At the PBEsol level, TiTa₂NbC₄ [R3m] (-2% (0001) biaxial strain) shows a strain normal to the (0001) plane of 1.377 %.
According to PBEsol, Al2PSb [R3m] (+1.6% biaxial strain in the (0001) plane) has a strain normal to the (0001) plane of -0.856 %.
According to rev-vdW-DF2, hexagonal GeSb₄Te₇ (+1% (0001) biaxial strain) has a strain normal to the (0001) plane of -1.101 %.
According to PBEsol, TaNbCN [P63mc] (-1.6% biaxial strain in the (0001) plane) has a strain normal to the (0001) plane of 1.141 %.
At the PBEsol level, β-Nb₂N (-1.2% (0001) biaxial strain) shows a strain normal to the (0001) plane of 0.970 %.
According to PBEsol, NaTiNBr [R3m] (+1.5% (0001) biaxial strain) has a strain normal to the (0001) plane of -0.658 %.
At the LDA level, RuCoNiSi6 [P3m1] (-0.75% biaxial strain in the (0001) plane) (remark: doubtful) shows a strain normal to the (0001) plane of 0.701 %.
According to PBEsol, In₂Ga₃As₅ [R3m] (+1.5% (0001) biaxial strain) has a strain normal to the (0001) plane of -0.785 %.
According to LDA, alpha-quartz GeO₂ [P3₁21] (-1.2% (0001) biaxial strain) has a strain normal to the (0001) plane of 0.535 %.
According to PBEsol, InGaPSb [P3m1] (+1% (0001) biaxial strain) has a strain normal to the (0001) plane of -0.441 %.
According to PBE, Pt₂Si₃ [P6₃/mmc] (+0.8% (0001) biaxial strain) has a strain normal to the (0001) plane of -0.438 %.
At the PBE+D3(BJ) level, VSnS₂Se₂ [P3m1] (-0.8% (0001) biaxial strain) shows a strain normal to the (0001) plane of 0.797 %.
At the r2SCAN level, Ge₇C [P3m1] (-1.6% (0001) biaxial strain) shows a strain normal to the (0001) plane of 0.446 %.
According to PBE, HfZrTiN₃ [P3m1] (-1.5% (0001) biaxial strain) has a strain normal to the (0001) plane of 1.271 %.
At the rev-vdW-DF2 level, GeSi₃C₃Sn [P3m1] (-1% (0001) biaxial strain) shows a strain normal to the (0001) plane of 0.306 %.
According to PBE+D3(BJ), ZrTe₂ [P3̄m1] (+2.25% (0001) biaxial strain) has a strain normal to the (0001) plane of -0.970 %.
At the PBE level, GaN (+2% (0001) biaxial strain) shows a strain normal to the (0001) plane of -0.887 %.
According to PBEsol, Al4PAs3 [R3m] (-3% biaxial strain in the (0001) plane) has a strain normal to the (0001) plane of 1.738 %.
According to PBEsol, CoNi₂Cu₂ [R3m] (-1.5% (0001) biaxial strain) has a strain normal to the (0001) plane of 0.953 %.
At the PBE level, Nb₄C₂PS [P6̄m2] (-1.2% (0001) biaxial strain) shows a strain normal to the (0001) plane of 1.194 %.
According to PBEsol, Ti₅C₂N₃ [R3̄m] (-2% (0001) biaxial strain) has a strain normal to the (0001) plane of 1.195 %.
At the PBE+D3(BJ) level, SnSeTe [P3m1] (+2% (0001) biaxial strain) shows a strain normal to the (0001) plane of -2.572 %.
According to PBE, HgZnTe2 [P3m1] (+1.5% biaxial strain in the (0001) plane) has a strain normal to the (0001) plane of -0.861 %.
At the PBEsol level, alpha-Ti [P6₃/mmc] (+0.8% (0001) biaxial strain) shows a strain normal to the (0001) plane of -0.634 %.